Simulation summary

Nb₁₀Ge₇ (P-31m) / r2SCAN / magnetic moment per atom 0.00 μ_B/atom
NaCa5Ni4O12 (C2) / r²SCAN+U (remark: the magnetic order is undecided) / magnetic moment per atom 0.14 μ_B/atom
ScW4B (Pmmn) / r2SCAN / magnetic moment per atom 0.00 μ_B/atom
Ba₃B₂ (P4/mbm) / r2SCAN / magnetic moment per atom 0.00 μ_B/atom
MgZn₂Be₂Te₅ (P3m1) / r²SCAN+rVV10 / magnetic moment per atom 0.00 μ_B/atom
Ag₃NiNbO₅ (P-1) / r²SCAN+U (remark: the magnetic order is undecided) / magnetic moment per atom 0.10 μ_B/atom
BiGaO3 (Cm) / r2SCAN / magnetic moment per atom 0.00 μ_B/atom
La2MnCd2P4 (P21/m) / r2SCAN / magnetic moment per atom 0.00 μ_B/atom
Mn₂VI₆ (Pnnm) / r²SCAN+U+rVV10 / magnetic moment per atom 0.00 μ_B/atom
La₃Al₇ (Cmcm) / r2SCAN / magnetic moment per atom 0.00 μ_B/atom
Sr₂Ga₂Te₅ (R-3m) / r2SCAN / magnetic moment per atom 0.00 μ_B/atom
Y2MoO5(O2) (P-1) / r²SCAN+rVV10 / magnetic moment per atom 0.00 μ_B/atom
Fe₂Co₃Al (Cmmm) / r2SCAN / magnetic moment per atom 1.67 μ_B/atom
Sn₂MoO₄ (P2₁/c) / HSE06+D3 / magnetic moment per atom 0.00 μ_B/atom
zirconium(IV) carbonate (Amm2) / r²SCAN+rVV10 / magnetic moment per atom 0.00 μ_B/atom
yttrium monocarbide (Pna2₁) / r²SCAN+rVV10 (remark: the magnetic order is undecided) / magnetic moment per atom 0.02 μ_B/atom
ScAlSiO₅ (Pnnm) / r2SCAN / magnetic moment per atom 0.00 μ_B/atom
PdGa₂O₅ (P2/m) / r2SCAN / magnetic moment per atom 0.00 μ_B/atom
MnCoSi (P-62m) / r2SCAN / magnetic moment per atom 1.43 μ_B/atom
lithium iron nitride (Ia-3) / HSE06 / magnetic moment per atom 0.00 μ_B/atom
Y2WN4 (Fd-3m) / r2SCAN / magnetic moment per atom 0.00 μ_B/atom
Y₂TaTe₅ (Pnma) / r²SCAN+rVV10 (remark: the magnetic order is undecided) / magnetic moment per atom 0.12 μ_B/atom
Mn₂AuGa (I4/mmm) / r2SCAN / magnetic moment per atom 0.00 μ_B/atom
FeVO₃ (R32) / HSE06 / magnetic moment per atom 0.00 μ_B/atom [measured: FeVO3 (phase not stated): saturation moment per atom 0.03 μB (4.2 K, at 11 kG, weak net moment, vibrating coil magnetometer)]